HSE06 on r2SCAN geometries run on InGaZnO4 (amorphous, quench rate = 270 K/ps), In atom (with a share of the trapped electrons; neighbours O at 2.05, 2.21, 2.23, 2.26 and 2.39 Å; nearest metal In at 2.83 Å; 3.67 Å from the defect) at interstitial H (charge -1; as a hydroxyl; nearest metals Ga at 2.5 Å, In at 2.7 Å, Zn at 3.0 Å, In at 3.4 Å and In at 3.5 Å) (remark: such values missed their lab check, which had only other elements; a learned potential made the glass; it may ionize in a larger cell; metals trap two of the electrons, and in HSE06 such forms are almost never as stable as charge +1) finished: ¹¹⁵In NMR quadrupolar coupling parameter C_Q = -260 MHz, η (EFG) = 0.26